[MS1] tetragonal Zn2GeSiAs4 [I-4] (remark: doubtful): CBM effective mass = 0.17 m_e
[r²SCAN+D3(BJ)] monoclinic ZrBrCl [P21/m] (remark: doubtful): CBM effective mass = 0.65 m_e